Calculated properties

KTlCl2 (space group Fm-3m) / PET-OMat-S (machine-learned potential) (remark: without LO-TO splitting) / highest optical phonon frequency at Γ 120 cm^-1
Al2InB2As5 (space group #8) / SevenNet-0+D3(BJ) (machine-learned potential) / Debye temperature (elastic) 299.7 K
AlGaAu2Ba (space group #119) / PBEsol / computed E_gap 0.00 eV
Hf3Ge2 (space group #127), Ir substitutional on Ge, 1 of 12 replaced / LDA / electronic DOS in a window of about ±0.4 eV centered on the Fermi energy 0.714 states/eV per atom
Sn2GeSi (space group #11), (010) facet, hydrogen-terminated film, 8.6 Å thick / LDA / E_vac − E_CBM 3.77 eV
HfScN2 (space group #123), Sn substitutional on Hf, 1 of 8 replaced / PBEsol / ΔE_sub 6.27 eV
ZnIrMg (space group #107), (110) facet, 8.9-Å-thick slab / r2SCAN / work function φ 4.43 eV
Pb2ZnPt3 (space group #63) / HSE06 / computed E_gap 0.00 eV
Bi2SnBa2 (space group #9), La substitutional on Ba (7-fold site), 1 of 12 replaced / N12 (remark: doubtful: it includes the strain energy of another functional's geometry) / ΔE_sub 0.08 eV
SnCu2Sr (space group #194), (11-20) facet, 8.8-Å-thick slab / PBEsol / specific surface energy 0.94 J m⁻²
magnesium pyrovanadate (space group #12), (110) facet, 10.1-Å-thick slab / MS1 (remark: doubtful: it includes the strain energy of another functional's geometry) / specific surface energy 0.54 J m⁻²
GaIr2Ta, thin (100)-oriented layer, approximately 8 Å in thickness, {110}-oriented in the parent tetragonal frame, silicon in place of the outermost gallium / PBEsol / computed E_gap 0.00 eV